Computed values

Compound  Case  Functional  Remark  Shortest bond distance from the H atom, to a neighboring Ti [Å]  Q_Bader(H) [e]
H interstitial in an amorphous SiO₂ stack sandwiched between TiN(001) electrodes, with 1.7 more O atoms per nm²  at a depth of 3.2 Å into the electrode from interface 1, 8.6×10¹³ cm⁻²  r²SCAN  one site in one model  1.74  -0.39